DFT (PBEsol) gives Pt6Ge2Si (space group P-6) (-2.4% biaxial strain in the (11-20) plane) a V/N of 14.9 Å^3/atom.